Simulation summary

o-Hf0.5Zr0.5O2(100)/a-SiO2 heterostructure, Zr atom (bonded to 6 O at 2.05 to 2.46 Å; 2.1 Å from the defect's centre; 3.6 Å into the orthorhombic Hf0.5Zr0.5O2 from the interface) at an O vacancy (charge -2; 1.8 Å into the orthorhombic Hf0.5Zr0.5O2 from the interface) in a stack / HSE (remark: one small model of the interface; the alloy is an ordered stand-in) / ground-state intrinsic atomic orbital (IAO) charge on the zirconium atom 1.12 e
a-ZrO2 on a-SiO2, Zr atom (bonded to 7 O at 2.01 to 2.40 Å; 3.0 Å into the amorphous ZrO2 from the interface) in a stack / HSE (remark: one small model of the interface) / ground-state intrinsic atomic orbital (IAO) charge on the zirconium atom 1.54 e
ZrO2/SiO2 on Si(001), Zr atom (bonded to 6 O at 2.02 to 2.45 Å; 4.8 Å into the amorphous ZrO2 from the SiO2/ZrO2 interface nearest the channel's upper face) in a stack / HSE (remark: one small model of the interface) / ground-state intrinsic atomic orbital (IAO) charge on the zirconium atom 1.63 e
amorphous ZrO2 on amorphous Al2O3, Zr atom (bonded to 7 O at 2.01 to 2.72 Å; 3.9 Å from the defect's centre; 1.6 Å into the amorphous ZrO2 from the interface) at interstitial H (charge +1; 1.6 Å into the amorphous Al2O3 from the interface) in a stack / HSE (remark: one small model of the interface) / ground-state intrinsic atomic orbital (IAO) charge on the zirconium atom 1.64 e